Calculated properties

1. MgO in Fm-3m, N on O's site, net spin 1 μB at charge +2 and 2 μB at charge +1: DFT-HSE06 (remark: one charge is never the lowest (negative U); a lower electronic state was found; one vibration describes it poorly; from an extrapolated curve; such values missed their lab check) HR factor, q = +2, starting at the q = +1 geometry 23
2. alpha-quartz silica in P3<sub>2</sub>21, Zr<sub>Si</sub>–Ge<sub>Si</sub> complex, total magnetic moment 0 μB for q = 0 and 1 μB for q = -1: DFT-HSE06 (remark: the same atoms are lower as another defect; the pair isn't bound at some charges; one vibration describes it poorly; such values missed their lab check) HR factor, q = 0, starting at the q = -1 geometry 140, accepting-mode phonon energy ħΩ for charge state 0, along the 0/-1 configuration coordinate 20 meV, accepting-mode phonon energy ħΩ for charge state -1, along the 0/-1 configuration coordinate 23 meV, free-to-bound emission linewidth at 0 K (hole capture in charge state -1) 0.65 eV
3. C in Fd-3m, B on C's site next to interstitial H, net spin 0 μB at charge 0 and 1 μB at charge -1: DD-r²SCAN (remark: the pair isn't bound at some charges; one vibration describes it poorly; such values missed their lab check) HR factor, q = 0, starting at the q = -1 geometry 9.1, accepting-mode phonon energy ħΩ for charge state 0, along the 0/-1 configuration coordinate 171 meV, accepting-mode phonon energy ħΩ for charge state -1, along the 0/-1 configuration coordinate 142 meV
4. β-silicon nitride in P6<sub>3</sub>/m, H<sub>i</sub>–Ti<sub>Si</sub> complex, net magnetization 1 μB (q = 0), 0 μB (q = -1), metastable geometry for q = 0: DD-r²SCAN (remark: a lower electronic state was found; one vibration describes it poorly; such values missed their lab check) HR factor, q = 0, starting at the q = -1 geometry 13, accepting-mode phonon energy ħΩ for charge state 0, along the 0/-1 configuration coordinate 154 meV, HR factor, q = -1, starting at the q = 0 geometry 53, accepting-mode phonon energy ħΩ for charge state -1, along the 0/-1 configuration coordinate 77 meV